monoclinic ZrO2 (P21/c), Ga on Zr's site next to a vacancy of O, charge -2, spin 1/2, on the O site with 3 Zr at a mean 2.09 Å, about C1 symmetry, nucleus: Zr with 7 O at 2.04 to 2.27 Å, 3.46 Å from the atom with the most spin
functional: hybrid DFT (HSE06)
remark: hardly checked against measurements for such a metal; much of the isotropic part may be the PAW potential's error; the isotropic part is numerically unsure by about 3 MHz; the orbital term is left out, and may be large; the isotropic part lacks core polarization
⁹¹Zr principal hyperfine coupling constant of smallest magnitude: -9.01 MHz
⁹¹Zr principal hyperfine coupling constant of intermediate magnitude: -10.9 MHz
⁹¹Zr principal hyperfine coupling constant of largest magnitude: -11.5 MHz